formula  symmetry  case  theory  remark  result
p(2×2) asymmetric-dimer phase of clean Si0.5Ge0.5(100)  -  C atom (bonded to 3 H and Si; one of 3 alike) of intact adsorbed SiHMe3, surface coverage 0.82 nm⁻²  r²SCAN ΔSCF on r²SCAN+rVV10 geometries  not checked against measurements; one random arrangement of the alloy  core-level C 1s binding-energy shift (relative to C bonded to 3 H and Si in gaseous SiHMe3) -0.47 eV; initial-state part of the C 1s shift (relative to C bonded to 3 H and Si in gaseous SiHMe3) 1.27 eV; final-state (screening) part of the C 1s shift (relative to C bonded to 3 H and Si in gaseous SiHMe3) -1.74 eV
gas-phase dissociative ionization e⁻ + SnMe3(NMe2) → SnMe3 + NMe2⁺ (rearranged) + 2 e⁻  -  -  CCSD(T)//ωB97X-D3(BJ)  not checked against measurements  thermochemical threshold at 0 K 8.56 eV
Si0.5Ge0.5 biaxially strained to match the underlying Si(001) substrate  -  Ge atom (bonded to 3 Si at 2.39 to 2.59 Å and 1 Ge at 2.51 Å; 2.1 Å from the defect's centre; 2.1 Å into the Si0.5Ge0.5 from the interface) at a Ge vacancy (charge -2; 0.7 Å into the Si0.5Ge0.5 from the interface) in a stack  HSE06 ΔSCF  atoms' shifts narrowly missed their lab check; one small model of the interface  Ge 2p core-level shift relative to the mean binding energy inside defect-free Si0.5Ge0.5 -0.80 eV
NH2/NH-terminated β-Si3N4(10-10) (4.5 NH2/nm², 4.5 NH/nm²)  -  etch step (*N)3SiF + HF(g) + HF(g) → (*N)2SiF2 + *NH + HF(g) (HF breaking the Si-N back bond, with a second HF as the proton's relay), 1.32 nm² supercell  HSE06-D3(BJ)//r²SCAN+rVV10  not checked against measurements  total adsorption energy of the two co-adsorbed reactants (negative for exothermic adsorption) -0.93 eV; energy of the separated products relative to the separated reactants -0.30 eV; reaction energy ΔE at the most favourable site found (isolated reactants to isolated products) -0.49 eV
initially bare monoclinic HfO2(-111), then modified (added HCl: 0.8 per nm²)  -  recoil ejection of HfCl from the surface, kick along the outward normal to the group HfCl as a whole with ligands that it shared with its neighbours, which has 6 Hf-O and 2 Cl-Hf bonds to the surface and whose Hf lies 1.82 Å below the highest atom, 1.31 nm² cell at 0 K, one trajectory after a recoil of 22.91 eV, the departing fragment being the kicked atoms with any ligands that hung on them, less any that have broken away  r²SCAN molecular dynamics  -  vertical rise of the escaping fragment at 112.3 fs 3.53 Å; vertical rise of the escaping fragment at 136.3 fs 4.02 Å; vertical rise of the escaping fragment at 161.8 fs 4.51 Å; vertical rise of the escaping fragment at 193.3 fs 5.02 Å; vertical rise of the escaping fragment at 232.3 fs 5.52 Å; vertical rise of the escaping fragment at 269.8 fs 6.02 Å
(La, Li) co-doped SrHfO3 perovskite (1 La and 1 Li on Sr sites per 8 f.u.)  -  most favorable arrangement found, cell and ions relaxed, space group Pm, pseudo-cubic axes with a ≤ b ≤ c, monodomain fixed-strain response at 0 K  PBEsol  the same calculation in r2SCAN+rVV10 missed its lab check  mean static dielectric constant ε0 30.0; a-axis static dielectric constant 35.1; static dielectric constant along b 27.6; εc(0) 27.2
amorphous In-Ga-Zn oxide (In:Ga:Zn = 2:1:1)  -  O atom (bonded to 3 In and 1 Zn; 3.29 Å from the defect) at interstitial H (charge +1; as a hydroxyl; nearest metals Zn at 2.5 Å, In at 2.5 Å, Ga at 2.7 Å, In at 2.7 Å and In at 2.9 Å)  LAK on r²SCAN geometries  such values missed their lab check; a learned potential made the glass; includes a lasting rearrangement of the glass  electric quadrupole coupling constant C_Q of the O-17 nucleus 1.66 MHz
Al2Ti  Cmmm  chemical (antisite) disorder, long-range order parameter S = 0.74 (S = 1 fully ordered, S = 0 fully random), ferromagnetic starting moments  PBEsol  relaxed without spin  mean absolute value of the on-site magnetic moments mi 0.00 Bohr magnetons; maximum absolute atomic magnetic moment 0.05 Bohr magnetons
antipolar o-Hf0.5Zr0.5O2 (Pbca) containing 3.12% Al and 3.12% Gd on a cation basis plus compensating V_O on 1.56% of the O sublattice  -  fully relaxed, single Hf15Zr15AlGdO63 SQS  r²SCAN+rVV10  not checked against measurements  ΔE relative to the polar Pca2_1 phase -18.0 meV per formula unit
ZrBr adsorbed on Si-terminated ZrSi2(021) (axes c < a < b)  -  -  rev-vdW-DF2  -  minimum bond length from adsorbed-species zirconium to surface silicon 2.64 Å; minimum Zr-Zr bond length between adsorbate and surface 3.11 Å; d_Zr–Br of the adsorbed species 2.51 Å
reaction Ni(CH3NC(CH3)NCH2)* → Ni* + CH3NC(CH3)NCH2* on Ni/Si-terminated NiSi(010) (axes b < a < c)  -  -  r²SCAN+rVV10//rev-vdW-DF2  this method puts whole depositions too far uphill  surface reaction energy ΔE, each adsorbate in its own cell -0.12 eV
TS geometry for migration of atomic nitrogen into Rh(100)  -  θ_N = 10.4 nm⁻² (6 atoms/cell), least-bound adatom between its lowest on-surface minimum and its lowest subsurface minimum at depth ≤ 2.15 Å, rest of the adlayer still adsorbed  rev-vdW-DF2  -  Δr_max of the host atoms (due to all N in the cell) 1.34 Å; energy cost of the host-lattice distortion caused by all N atoms in the cell together 4.45 eV